First-principles data

At the r2SCAN+rVV10 level, cubic BaTiO₃ [Pm-3m] shows a K0 of 186 GPa. As measured, BaTiO3 (Pm-3m) has a bulk modulus of 200 GPa (cubic perovskite).
At the r2SCAN+rVV10 level, Li₃ScMo₂Ir₆ [P-3m1] shows a K0 of 222 GPa.
According to r2SCAN+rVV10, MgInSbTe [R3m] has a K0 of 42 GPa.
According to r2SCAN+rVV10, ordered Mg₀.₂₅Cd₀.₇₅Se [P-43m] has a K0 of 53 GPa.